Computed values

Calculations on a complex of a nitrogen dopant on an oxygen site and a nitrogen dopant on an oxygen site in A-type lanthanum(III) oxide (charge +2, spin 1, on the O site with 6 La at a mean 2.73 Å and the O site with 4 La at a mean 2.39 Å, about Cs symmetry) with DD-PBE0 on HSE06 geometries yield a net spin on all the La atoms of 0.23 electrons, a net spin on all the N atoms of 1.65 electrons and a net spin on all the O atoms of 0.12 electrons.